First-principles data

At the PBEsol ΔSCF on r²SCAN+rVV10 geometries level, a C atom (in C10H26HfN3; bonded to 3 H and C; one of 5 alike) of the adsorbed product of the step O-Hf(NEt2)3* → O-Hf(NHEt)(NEt2)2* + CH2=CH2 (earlier: Hf(NEt2)4 binds at O-H and loses NEt2 as HNEt2) on α-cristobalite SiO2(101) surface with 4.9 single silanol groups per nm² (surface concentration Γ = 0.61 nm⁻²) (remark: its lab check passed, but had no case like this; the product may have lower forms) shows a core-level C 1s binding energy (from the vacuum level of the adsorbate-free surface, calibrated to one measured line) of 289.88 eV.